Computed values

Task: estimate the r²SCAN result for MnCo3B4 in #6.
Answer: logarithmic volume derivative of the magnetic moment 3.79 and B 264 GPa

Task: estimate the r²SCAN result for Ag6ZnIn in #148.
Answer: mean atomic volume 18 A^3/atom

Q: What does r2SCAN+rVV10 give for Rb3MgHg2Cl9 in #164?
A: The energy above the ground-state hull is 37 meV/atom, the cohesive energy (E_coh) is 2.89 eV per atom, the calculated density is 4.04 g/cm³ and the energy of formation including the spin-orbit interaction is -1.710 eV per atom.

Task: estimate the r2SCAN+rVV10 result for CsRbBeI4 in #11.
Answer: Rb quadrupolar coupling constant CQ (absolute value) 6.79 MHz, position of the highest-frequency peak in the rubidium NQR spectrum 3.84 MHz, main component Vzz of the EFG tensor at Be 0.083 ×10²¹ V/m², asymmetry parameter η of the Be EFG tensor 0.22, Be quadrupolar coupling constant CQ (absolute value) 0.106 MHz and position of the highest-frequency peak in the beryllium NQR spectrum 0.053 MHz

Q: What does r²SCAN give for BaCu5Si2 in #71?
A: The mean interband ε″ (800–2500 nm) is 19.

Q: What does r2SCAN+rVV10 give for LaAmBr4 in C2/c?
A: The avg. Bader vol. (La) is 22.8 Å3, the avg. Bader vol. (Am) is 23.7 Å3 and the avg. Bader vol. (Br) is 34.3 Å3.

Task: estimate the r²SCAN result for Sr3Ir4Si4 in #71.
Answer: colour parameter L* 78, a* coordinate in CIELAB color space -1, CIELAB b* 5 and CIE 1976 a,b chroma 6

Task: estimate the r²SCAN result for Pd4AgAu4 in #139.
Answer: bulk modulus 162 GPa

Task: estimate the r²SCAN result for K2SbCl3F2 in P212121.
Answer: elastic stiffness constant C44 11.4 GPa, elastic stiffness constant C55 10.0 GPa and elastic stiffness constant C66 7.8 GPa

Task: estimate the r2SCAN+U+rVV10 result for NaTlMn2I8 in #147.
Answer: modulus of the Mn atomic spin moment with SO coupling 4.36 Bohr magnetons and total spin moment (SOC included) 8.19 μB per formula unit

Task: estimate the r²SCAN result for MoCr22C6 in #225.
Answer: avg. Bader vol. (Mo) 14.3 Å3, avg. Bader vol. (Cr) 10.6 Å3 and avg. Bader vol. (C) 10.0 Å3

Task: estimate the r²SCAN result for Y2Pd in #139.
Answer: colour parameter L* 77, a* coordinate in CIELAB color space 2, CIELAB b* 6 and CIE 1976 a,b chroma 6

Task: estimate the r2SCAN+rVV10 result for C16H32CuN14O6 in #2.
Answer: total magnetic moment per atom 0.0 Bohr magnetons per atom

Task: estimate the r²SCAN result for Zr2AlGe in #11.
Answer: average Bader charge of Zr 1.23 e, average Bader charge of Al -0.30 e and average Bader charge of Ge -2.16 e

Task: estimate the r2SCAN+rVV10 result for RbLi2InCl6 in R-3.
Answer: m*_DOS (electrons) 0.89 m_e, effective density of states in the conduction band at 300 K 2.1e+19 cm^-3, ΔE to next CB 2.11 eV, effective mass of holes 2.4 m_e, hole DOS mass mdh 14 m_e and valence-band effective DOS at 300 K 1.3e+21 cm^-3

Q: What does r²SCAN give for CaMnCoGe2 in #119?
A: The Mn quadrupolar coupling constant CQ (absolute value) is 9.69 MHz, the position of the highest-frequency peak in the manganese NQR spectrum is 2.91 MHz, the main component Vzz of the EFG tensor at Co is -2.41 ×10²¹ V/m², the asymmetry parameter η of the Co EFG tensor is 0.00, the Co quadrupolar coupling constant CQ (absolute value) is 24.4 MHz and the position of the highest-frequency peak in the cobalt NQR spectrum is 5.24 MHz.

Task: estimate the r2SCAN+U shifted to the HSE06 gap result for Li2CdFeCl6 in #1.
Answer: RI at 589 nm (⊥ ac plane) 1.86, refractive index (589 nm, 47° from c) 1.86 and refractive index for 589 nm light polarised at an angle of 20° to the a-axis 1.87

Q: What does r²SCAN give for LiPaCSe in #166?
A: The hole effective mass mh* in the (001) plane is 0.81 m_e.

Q: What does r2SCAN+rVV10 give for BaMgCdCl6 in #163?
A: The Mg quadrupolar coupling constant CQ (absolute value) is 0.346 MHz, the position of the highest-frequency peak in the magnesium NQR spectrum is 0.104 MHz, the main component Vzz of the EFG tensor at Cd is 0.68 ×10²¹ V/m², the asymmetry parameter η of the Cd EFG tensor is 0.00, the main component Vzz of the EFG tensor at Cl is -6.17 ×10²¹ V/m² and the asymmetry parameter η of the Cl EFG tensor is 0.42.

Task: estimate the r2SCAN shifted to the HSE06 gap+SOC result for Cs2US2Br4 in C2/m.
Answer: long-wavelength refractive index 2.01, high-frequency dielectric constant 4.06, n at 589 nm 2.16, double refraction at long wavelengths 0.206, birefringence (λ = 589 nm) 0.247 and energy at which direct absorption first reaches 1 per micrometre 2.33 eV

Q: What does r²SCAN give for Mg8Au2Ge in Immm?
A: The avg. Bader vol. (Mg) is 7.3 Å3, the avg. Bader vol. (Au) is 54.2 Å3 and the avg. Bader vol. (Ge) is 47.1 Å3.

Task: estimate the r2SCAN+rVV10 result for Suzuki-phase Na6MgBr8.
Answer: ΔEf -1.8 eV per atom

Q: What does r²SCAN give for La3Ni2Pt13 in #191?
A: The number of electrons in occupied 5d states per Pt atom is 8.9 and the occupied Pt 5d band centre relative to EF is -3.40 eV.

Q: What does r²SCAN give for Cu7In3 in #2?
A: The ε2^inter(0.5 eV) is 114, the ε2^inter(0.75 eV) is 76, the ε2^inter(1 eV) is 41, the ε2^inter(1.25 eV) is 26, the ε2^inter(1.5 eV) is 25 and the ε2^inter(2 eV) is 25.

Task: estimate the r²SCAN result for CaNiGe in #129.
Answer: ωp 4.14 eV, Fermi-surface rms average of vF 4.20 ×10⁵ m/s, figure of merit ρ0λ 12.6 ×10⁻¹⁶ Ω m², ħω_p,min 2.75 eV, Drude plasma energy (maximum over directions) 4.68 eV and ρλ along the most favorable axis 9.77 ×10⁻¹⁶ Ω m²

Task: estimate the r2SCAN+SOC result for LaSeF in #187.
Answer: SOC-induced split-off energy of the valence band 0.44 eV, spin-splitting energy ΔE (VB) 0.00 meV and energy separation of the spin-split conduction bands 0.00 meV

Task: estimate the r2SCAN+U result for Tl3CeBr6 in P21/c.
Answer: cerium site moment 1.01 Bohr magnetons

Q: What does r²SCAN give for BaMgIn2Ga in #119?
A: The colour parameter L* is 82, the a* coordinate in CIELAB color space is 2, the CIELAB b* is 1 and the CIE 1976 a,b chroma is 3.

Task: estimate the r²SCAN result for La3PdPt2In3 in #189.
Answer: DOS at the Fermi level (SOC included) 0.78 per eV per atom

Task: estimate the r²SCAN result for Ir5Ga3 in #65.
Answer: unscreened Drude ħω_p 4.23 eV, lowest unscreened intraband plasma energy over electric-field directions 3.52 eV, position of the lowest plasmon resonance 23.11 eV, quasi-static Q_LSPR (−ε1/ε2) at 633 nm 0.03, solar absorptance of an opaque sample 39 % and visible light transmission (VLT) through a 10 nm film 21 %

Task: estimate the r2SCAN+rVV10 result for Fr2KTlBr6 in Fm-3m.
Answer: mean energy of the filled bromine 4p states measured from the valence band edge -0.86 eV

Q: What does r²SCAN give for Ta5Cr4Rh in #123?
A: The ωp is 3.99 eV, the Fermi-surface rms average of vF is 4.01 ×10⁵ m/s, the figure of merit ρ0λ is 13.7 ×10⁻¹⁶ Ω m², the ħω_p,min is 2.92 eV, the Drude plasma energy (maximum over directions) is 4.43 eV and the ρλ along the most favorable axis is 11.0 ×10⁻¹⁶ Ω m².